Task: estimate the r2SCAN result for kyanite-type Al₂GeO₅.
Answer: aluminum 3p occupation number per atom 0.7, normalized first moment of the occupied Al 3p projected density of states about the VBM -3.86 eV, germanium 4s occupation number per atom 0.6, normalized first moment of the occupied Ge 4s projected density of states about the VBM -7.66 eV, germanium 4p occupation number per atom 1.0 and normalized first moment of the occupied Ge 4p projected density of states about the VBM -4.51 eV

Task: estimate the r2SCAN+U result for ZnMnO3 [Pnma].
Answer: magnetization M 0.60 μ_B/atom

Task: estimate the r2SCAN result for Rb₂K₄AuO [P1].
Answer: cell volume per atom 47.7 Å³/atom

Task: estimate the r2SCAN result for Zr₃Rh₂AuZn₃ [P6̄2m] (remark: metallic, and in good metals electrons carry most of the heat).
Answer: Pugh's ratio B/G 3.04, speed of sound (longitudinal) 4.75 km s⁻¹, shear wave velocity 2.27 km s⁻¹, Debye-averaged speed of sound 2.55 km s⁻¹, ΘD 295 K and minimum lattice thermal conductivity 0.78 W m⁻¹ K⁻¹

Q: What does r2SCAN give for Y₂RhIr₃P₄ [P4̄m2]?
A: The K0 is 194 GPa.

Task: estimate the r2SCAN shifted to the HSE06 gap result for SrPdIrO6 [P-31c].
Answer: calculated offset of the absorption onset above the band gap 0.14 eV, E_onset (direct absorption, α = 10/μm) 2.37 eV, α_direct at λ = 589 nm 4.0 per μm and ideal PCE at 0.5 μm absorber thickness (direct transitions only) 20.5 %

Task: estimate the r2SCAN result for RhIn2Sn [Cmcm].
Answer: electronic DOS at the Fermi energy 0.33 per eV per atom

Q: What does r2SCAN give for NbCoIr₂ [Cmcm] (remark: metallic, and in good metals electrons carry most of the heat)?
A: The Pugh's ratio B/G is 1.94, the speed of sound (longitudinal) is 5.43 km s⁻¹, the shear wave velocity is 3.00 km s⁻¹, the Debye-averaged speed of sound is 3.34 km s⁻¹, the ΘD is 412 K and the minimum lattice thermal conductivity is 1.1 W m⁻¹ K⁻¹.

Task: estimate the r2SCAN result for Fe2Pd8Ag [C2/m].
Answer: Fe 3d partial density of states at the Fermi level per eV per Fe atom 0.82, Pd 4d partial density of states at the Fermi level per eV per Pd atom 0.43 and Ag 4d partial density of states at the Fermi level per eV per Ag atom 0.096

Task: estimate the r2SCAN result for Zr₆AgBi₂ [P6̄2m].
Answer: elastic constant C11 182 GPa, elastic constant C12 81.0 GPa, elastic constant C13 81.7 GPa, elastic constant C33 137 GPa and elastic constant C44 63.6 GPa

Q: What does r2SCAN+rVV10 give for PbSn₂GeBr₈ [P2/m]?
A: The average Bader volume of Pb is 25.5 Å^3, the average Bader volume of Sn is 23.4 Å^3, the average Bader volume of Ge is 17.8 Å^3 and the average Bader volume of Br is 38.4 Å^3.

Q: What does r2SCAN+U+rVV10 give for CuNpBr₆ [C2]?
A: The electric field gradient (EFG) Vzz at copper nuclei is -10.3 ×10²¹ V/m², the asymmetry parameter of the electric field gradient at Cu is 0.29, the Cu quadrupolar coupling constant CQ (absolute value) is 54.6 MHz and the highest ν_NQR(Cu) is 27.7 MHz.